Calculated properties

* Ga4IrRuSc2 (Amm2, No. 38): r2SCAN meta-GGA Sc 3d PDOS per atom integrated over occupied states 1.7, normalized first moment of the occupied Sc 3d projected density of states about EF -2.14 eV, Ru 4d PDOS per atom integrated over occupied states 7.5, normalized first moment of the occupied Ru 4d projected density of states about EF -2.06 eV, Ir 5d PDOS per atom integrated over occupied states 8.1, normalized first moment of the occupied Ir 5d projected density of states about EF -2.86 eV
* Ni2Sc4C5 (Pmm2, No. 25): r2SCAN meta-GGA Im ε_inter at ħω = 0.5 eV 18, Im ε_inter at ħω = 0.75 eV 11, Im ε_inter at ħω = 1 eV 8.6, Im ε_inter at ħω = 1.25 eV 11, Im ε_inter at ħω = 1.5 eV 12, Im ε_inter at ħω = 2 eV 18
* SnRh2Ba2 (C2/c, No. 15): r2SCAN meta-GGA EFG Vzz (Sn) -4.40 ×10²¹ V/m², EFG asymmetry parameter η at the Sn site 0.44
* RuNbP (Pnma, No. 62): r2SCAN meta-GGA PDOS(EF) of niobium 4d orbitals per eV per atom of Nb 0.36, PDOS(EF) of ruthenium 4d orbitals per eV per atom of Ru 0.25, PDOS(EF) of phosphorus 3p orbitals per eV per atom of P 0.033
* Al2Sr3Si2 (Immm, No. 71): r2SCAN meta-GGA visible light transmittance of a 10 nm film 29 %, spectral width of the indefinite-permittivity range 0.40 eV, interband ε2 averaged over 800–2500 nm 7.6
* UPm2Ca3N6 (C2/m, No. 12): r2SCAN meta-GGA average Bader volume per Ca atom 12.7 Å^3, average Bader volume per Pm atom 16.7 Å^3, average Bader volume per U atom 15.2 Å^3, average Bader volume per N atom 16.6 Å^3
* CeTlK2Cl6 (P2_1/c, No. 14): r2SCAN+U Ce atomic magnetic moment μ(Ce) 0.99 μB
* Pd5Te6 (C2/m): r2SCAN meta-GGA PDOS(EF) of palladium 4d orbitals per eV per atom of Pd 0.39, PDOS(EF) of tellurium 5s orbitals per eV per atom of Te 0.037, PDOS(EF) of tellurium 5p orbitals per eV per atom of Te 0.71